crystal  space group  case  method  remark  V/N [Å³ per atom]
orthorhombic SbNO  I212121  -3% axial strain in the [001] direction  PET-MAD-S 1.6 (machine-learned potential)  -  20.3
monoclinic Cu2SiSe3  Cm  atomic ordering with Cm symmetry  PBEsol  -  20.6
hexagonal Al3Pd2U  P6/mmm  -  HISS  not the ground state; doubtful  17.9
trigonal ordered Cd0.75Mg0.25S0.75Te0.25  P3m1  under an applied pressure of 4 GPa  PET-OMat-S+D3(BJ) (machine-learned potential)  -  24.9
trigonal Ru2TaP2  P-3m1  -  PBEsol  -  14.6
Sr2RhPt3Si4  P-4m2  -  AM05  -  17.6
monoclinic ordered Ru3Al2Si0.5Ge0.5  C2/m  -0.5% axial strain in the [100] direction  PBEsol  -  13.0
Ti3MoN4  R-3m  -  PBEsol  -  9.4
monoclinic Al5InSb6  Pm  -  PBEsol  -  30.1
InAl4P2As3  I-4m2  -  PBEsol  -  22.8
orthorhombic AgNi3  Pmm2  -  PET-OMat-S (machine-learned potential)  -  12.6
hexagonal AgLiC2  P-6m2  under biaxial strain of -3% in the (0001) plane  HSE06  -  15.9